DFT results

alpha-cristobalite SiO₂ (101) surface carrying 4.9 × 10¹⁴ single silanols/cm², band of the O-H stretch of weakly hydrogen-bonded OH bonded to Si (one mode per cell) at the reacting site before the step O-Ru(EtCp)* + N2H4 → O-Ru(NHNH2)* + EtCpH (earlier: Ru(EtCp)(dmpd) binds at O-H and loses dmpd as Hdmpd; dmpd = 2,4-dimethylpentadienyl), supercell cross-section 1.6 nm²
functional: rev-vdW-DF2
remark: not checked against measurements
infrared intensity I_⊥ (per cell, field perpendicular to the surface plane): 9.1 km/mol